{"formula": "CaBa4Ge", "sg": "P4/nmm, tetragonal", "xc": "r2SCAN", "remark": "the magnetic order is undecided", "magnetization M [μ_B/atom]": 0.04}
{"formula": "K3Cu5Te4", "sg": "P-3m1", "xc": "HSE06+D3", "cell volume per atom [Å³ per atom]": 26.2}
{"formula": "Ti2Hf2ScAuSrBa5O18", "sg": "I-4m2, tetragonal", "xc": "r2SCAN", "G [GPa]": 101, "modulus of elasticity [GPa]": 252}
{"formula": "V2CrO7", "sg": "I-4m2, tetragonal", "case": "(001) surface", "xc": "r2SCAN", "work function φ [eV]": 7.35}